Calculated properties

We ran vdW-DF2 on Cu3CdSn2O6 (P4mm) and found that its electronic density of states near the Fermi level (within about 0.4 eV) is 0.257 states/eV per atom.
We ran r2SCAN on a neutral Al-on-Ru antisite defect (AlRu) in Al2RuMo5 (P-4m2) (32-atom supercell, referenced to the pure elements) and found that its energy of formation is 0.66 eV.
When La incorporated on the Sr sublattice (LaSr) in Al6Zn2Sr (P4/mmm) (1 of 4 replaced) is calculated with optB88-vdW (remark: doubtful: it includes the strain energy of another functional's geometry), the substitution energy is -0.32 eV.
We ran HISS on Ag incorporated on the Pd sublattice (AgPd) in CuAuPdSc (I-4m2) (1 of 8 replaced) and found that its electronic density of states near the Fermi level (within about 0.4 eV) is 0.305 states/eV per atom.